Simulation summary

compound, space group, system, theory, remark, result
the reaction Al(N(CH3)2)(EtCp)* → Al(N(CH3)2)* + (EtCp)* on Al/Ru-terminated RuAl(110), -, -, optB88-vdW//rev-vdW-DF2, "the same calculation in rev-vdW-DF2 missed its lab check; an adsorbate's ring lies on the surface, and has nearly left its metal; the barrier may be far too high, as the top wasn't joined to the reactant; no saddle, as the path falls straight to the products", energy of the highest point on the proposed path relative to the adsorbed reactant 0.29 eV
amorphous In-Ga oxide (In:Ga = 1:5), -, "O atom (bonded to 1 In and 2 Ga at 1.83 to 2.10 Å), defect-free, quenched sample 3", HSE06 on r2SCAN geometries, such values missed their lab check; a learned potential made the glass, NQCC C_Q for ¹⁷O 5.82 MHz
a shorted capacitor of polar (Pca21) Hf0.5Zr0.5O2 (001) between Si-ended CoSi2(001) electrodes, -, "8 cation planes thick, ordered alloy, fluorite-type CoSi2 strained to fit the film, abrupt single-domain model, polarization counted from cubic fluorite, with 1 O added for each outermost cation at its top interface, polarized away from the top interface", TASK on r2SCAN+rVV10 geometries, not checked against measurements; the electrode is strained by up to 5.1%, change in conduction band offset at the top electrode relative to the stoichiometric interface -0.16 eV
monoclinic HfO2(001) on amorphous SiO2, -, O atom (bonded to 2 Si at 1.62 to 1.63 Å with an angle of 146°; 4.3 Å from the defect's centre; 3.6 Å into the amorphous SiO2 from the interface) at an O vacancy (charge +2; 6.2 Å into the amorphous SiO2 from the interface) in a stack, HSE06 ΔSCF, atoms' shifts narrowly missed their lab check; one small model of the interface; includes a wider rearrangement of the stack; atoms move off their sites; not converged with the cell's size, O 1s BE shift vs. the same atom without the defect 0.68 eV
non-crystalline SrTiO3, -, "reaction Ti-O + H2 → Ti-H + H-O of one molecule with one Ti-O bond, one site chosen for a low-lying TS, bond length 1.98 Å, attacked Ti neighbors: 5 O, leaving O neighbors: 3 Ti + 1 Sr, angles to the bond: 96°, 107°, 156°", r2SCAN on r2SCAN+rVV10 geometries, "barely checked against measurements; a learned potential made the glass; other bonds change too; probably about 0.2 eV too low, to judge by coupled cluster on molecules; the search is unsure in glasses with a metal; reducing the cations instead may be far more favourable; includes the molecule's move from another atom, where it may react more easily; the attacked bond doesn't fully break", activation energy relative to the molecule's lowest-energy state next to the bond 0.43 eV
reaction of SiF(NH2)3 with NH3 to form Si(NH2)4 and HF in the gas phase, -, -, r2SCAN-D4//ωB97X-D3(BJ), -, heat of reaction ΔH at 298 K 97.3 kJ mol⁻¹
(2×1)-reconstructed Si(100) carrying one H on every dimer atom, -, "etch step (*Si)Si(OH)3 + H2O(g) + H2O(g) → *SiH + H2O(g) + Si(OH)4(g) (H2O breaking the last Si-Si back bond, with a second H2O as the proton's relay; once the site has reacted with 2 H2O), simulation cell with a 1.18 nm² cross-section parallel to the surface", r2SCAN+rVV10, the saddle may be that of another motion, "interatomic Si-O distance in the activated complex (bond made by the reaction) 1.77 Å; interatomic O-H distance in the activated complex (bond made by the reaction) 1.37 Å; interatomic Si-H distance in the activated complex (bond made by the reaction) 4.53 Å; O-H interatomic distance at the saddle point, shorter of two bonds the reaction breaks 0.98 Å; O-H distance at the transition state, a bond that the reaction breaks, longer of two 1.10 Å; Si-Si distance at the transition state, a bond that the reaction breaks 3.48 Å"
Si2H6(ads) → 2 SiH3(ads) on Mo(321) with 5.4 preadsorbed Si atoms per nm², -, 1.11 nm² of surface per periodic cell, r2SCAN+rVV10//rev-vdW-DF2, "the same calculation in rev-vdW-DF2 missed its lab check on clean surfaces' barriers; an adsorbate has partly split; it may split as it lands; the barrier may be far too high, as the top wasn't joined to the reactant; no saddle, as the path falls straight to the products; further bonds break past the saddle", energy of the highest point on the proposed path relative to the adsorbed reactant 0.92 eV
"reconstructed, initially clean β-Si3N4(0001) surface with 4.0 adsorbed H atoms per nm²", -, simulation cell with a 1.50 nm² cross-section parallel to the surface, r2SCAN+rVV10, from a provisional projection, "H-N ICOHP (avg.), added H attached to 1 N -8.66 eV; mean ICOBI per H–N bond, added H with 1 N neighbours 0.86"
cubic gallium(III) arsenide, -, "gallium-site manganese, charge -1, spin 5/2, about Td symmetry, nucleus: Mn with 4 As at 2.51 Å, part of the defect and with the most spin", HSE06 hybrid DFT, not checked against measurements, e²Qq/h (⁵⁵Mn) 0.00 MHz
wurtzite ZnS with 4.17% Mg on the cation sublattice, -, "no applied stress, one SQS realization with cell contents Zn46Mg2S48, uniformly poled (one domain)", r2SCAN meta-GGA, not checked against measurements, second-order elastic constant C11 125 GPa; second-order elastic constant C12 58 GPa; second-order elastic constant C13 45 GPa; second-order elastic constant C33 148 GPa; second-order elastic constant C44 29 GPa
zincite (zinc(II) oxide), -, "oxygen-site carbon, total magnetic moment 3 μB for q = +1 and 2 μB for q = 0", HSE06 + one-dimensional multiphonon theory, "one charge is never the lowest (negative U); such values missed their lab check badly, and real capture can be far faster", "direct NMP hole capture cross section, 300 K, charge state 0 6.5e-16 cm²; direct NMP hole capture cross section, 150 K, charge state 0 3.7e-16 cm²; direct NMP hole capture cross section, 450 K, charge state 0 1.1e-15 cm²; hole capture coefficient C_p at 300 K by direct multiphonon capture, initial charge state 0 5.8e-09 cm³/s; E_a of the hole-capture cross-section σ_p(T) around 300 K (initial charge state q = 0) 0.03 eV"
"Ru(0001) + 1/4 ML O (hcp hollows, 2×2)", -, "band of the C-H stretch of CH bonded to two C and Pt (the higher in wavenumber of 2 such; 3 modes per cell) at the reacting site after the step Pt(MeCp)Me3 → Pt(MeCp)Me2* + Me*, cell covering 1.0 square nanometres", r2SCAN+rVV10, such values missed their lab check in r2SCAN+rVV10; the product may have lower forms, mean harmonic wavenumber weighted by IR intensity 3222 1/cm; anharmonic vibrational frequency in the Morse approximation 3097 1/cm; harmonic frequency with H replaced by D 2387 1/cm
all-amorphous Al2O3-on-In3GaZn2O8 stack, -, "O atom (bonded to 1 H at 1.00 Å, 1 Zn at 1.97 Å, 1 Ga at 2.02 Å and 1 In at 2.35 Å; bonded to the added H; 1.6 Å into the amorphous In3GaZn2O8 from the interface) at an O vacancy with added H (charge +3; 0.9 Å into the amorphous In3GaZn2O8 from the interface) in a stack", PBEsol ΔSCF on HSE06 geometries, atoms' shifts narrowly missed their lab check; one small model of the interface; includes a wider rearrangement of the stack; atoms move off their sites; the passivant doesn't stay bonded at the defect, "O 1s core-electron binding energy shift (ΔCEBE), zeroed at the interior average of the amorphous In3GaZn2O8 film without the defect 1.92 eV; O 1s initial-state shift with respect to the average binding energy in the interior of the amorphous In3GaZn2O8 without the defect 1.19 eV; O 1s CLS, screening part (ref. mean line inside defect-free a-In3GaZn2O8) 0.73 eV"
HfZrO4 (hafnium zirconate), Pc, "oxygen vacancy defect adjacent to hafnium-site scandium, polar orthorhombic phase, Hf and Zr in alternate (001) planes, charge +2, spin 1/2, on the O site with 2 Hf and 1 Zr at a mean 2.11 Å, about C1 symmetry, nucleus: O with 1 Hf at 2.06 Å, 1 Sc at 2.10 Å and 1 Zr at 2.20 Å, 2.72 Å from the atom with the most spin", PBEsol on HSE06 geometries, "the sign means little, as η is near 1", C_Q(¹⁷O) 0.79 MHz
monoclinic zirconium oxide, -, "zirconium-site titanium adjacent to zirconium-site hafnium, charge -1, spin 1/2, about C1 symmetry, nucleus: O with 3 Zr at 2.14 to 2.25 Å and 1 Ti at 2.20 Å, 2.2 Å from the atom with the most spin", HSE06 hybrid DFT, -, ¹⁷O Fermi contact term 2.28 MHz; ¹⁷O anisotropic hfi parameter (A∥ − a)/2 -1.40 MHz; C_Q(¹⁷O) -0.58 MHz; η 0.88; spin density integrated over the atom's Voronoi cell 0.010 electrons; p-orbital spin population in the atom's PAW sphere -0.001 electrons
beta-gallia, C2/m, "gallium-site lithium, charge +1, spin 3/2, on the Ga site with 4 O at a mean 1.84 Å, about Cs symmetry, nucleus: Ga with 6 O at 1.93 to 2.06 Å, 2.03 Å from the atom with the most spin, mean of 2 alike", DD-PBE0 on HSE06 geometries, the ground state is unsure; the isotropic part lacks core polarization, A_iso(⁶⁹Ga) -20.9 MHz; ⁶⁹Ga anisotropic hyperfine parameter b (A∥ = a + 2b) -0.25 MHz
"charge-compensated Lu-doped HfO2, space group Pbcn (No. 60), 6.25% cation-site doping, 1.56% of O sites vacant", -, "-2% biaxial strain relative to the polar phase's (001) plane, lowest-energy orientation for this phase, one Hf30Lu2O63 SQS cell", r2SCAN+rVV10, not checked against measurements, ΔE relative to the polar Pca2_1 film 53.2 meV per formula unit
interstitial H in the near-interface region of the Al2O3/In-terminated InP(001) system, -, "1.5 Å into the InP from interface 2, the lower cation-terminated (001) face of InP against Al2O3, bonded to 1 P at charge +1, bonded to 2 In at charge -1", HSE06 hybrid DFT, one site in one model, "net spin polarization N↑ − N↓ in charge state -1 0.00 μB; distance from the H atom to its nearest bonded neighbor, In, in the -1 charge state 2.022 Å; net atomic charge on the H atom from IAO population analysis, charge state -1 -0.24 e"
single Zn adatom at an A step (with a square microfacet) of Hf(0001), -, -, transition-state theory on RPBE with PBEsol's prefactor, the same calculation in r2SCAN+rVV10 missed its lab check on barriers; the slab's magnetism may be an artefact, per-path rate constant for hopping along the foot of the step at 25 °C 3.2e+06 s⁻¹; per-path rate constant for hopping along the foot of the step at 100 °C 5.2e+07 s⁻¹; per-path rate constant for hopping along the foot of the step at 250 °C 1.3e+09 s⁻¹; per-path rate constant for hopping along the foot of the step at 400 °C 7.4e+09 s⁻¹
reaction Zr(cyclo[CCHCHCHCH])(Cp)* → Zr(Cp)* + cyclo[CCHCHCHCH]* on Al-terminated D023-ZrAl3(110), -, -, harmonic transition-state theory on rev-vdW-DF2, this method missed its lab check on barriers, "lg(k_rev/s⁻¹) at 300 °C, site-normalised, unit coverages 5.9"
CH3CH(CH3)NCH surface species on a NiAl(100) slab with aluminum termination, -, -, RPBE//rev-vdW-DF2, the same calculation in rev-vdW-DF2 missed its lab check, "formation energy referenced to gas-phase CH4, NH3 and H2 3.24 eV"
"TiN(111), with a full layer of NH in the places of the next N", -, "Ga atom (in C2H6Ga; bonded to 2 C, and to 2 N of the surface) of the adsorbed product of the step N-H* + GaMe3 → N-GaMe2* + CH4, coverage 1.08 per nm²", PBEsol ΔSCF on r2SCAN+rVV10 geometries, "its lab check passed, but had no case like this; an idealized termination; its calibration, in a metal, may not carry over; the product may have lower forms; the hole is probably overscreened in this small cell", "binding energy of the Ga 2p3/2 photoemission line (zero at the Fermi level, calibrated using one measured line) 1116.92 eV"
CuAu-I ordered InGaAs2, P-4m2, "gallium vacancy defect adjacent to arsenic-site sulfur, q = -2, mostly random alloy modeled by alternating In/Ga (001) layers", r2SCAN meta-GGA, "such values missed their lab check, which had only other elements; one k-point can split like atoms by about 0.3 eV", "ΔE_B(Ga 2p) w.r.t. perfect bulk (initial-state approx., 1 atom, 3.1 Å from defect center) -0.21 eV; initial-state contribution to the In 3d XPS binding-energy shift from the pristine crystal, averaged over 2 atoms 3.2 Å from the defect centre -0.05 eV; initial-state contribution to the In 3d XPS binding-energy shift from the pristine crystal, averaged over 2 atoms 4.2 Å from the defect centre -0.52 eV; initial-state contribution to the Ga 2p XPS binding-energy shift from the pristine crystal, averaged over 2 atoms 4.3 Å from the defect centre -0.62 eV; initial-state contribution to the In 3d XPS binding-energy shift from the pristine crystal, averaged over 2 atoms 4.4 Å from the defect centre -0.54 eV; initial-state contribution to the In 3d XPS binding-energy shift from the pristine crystal, averaged over 2 atoms 5.2 Å from the defect centre -0.55 eV"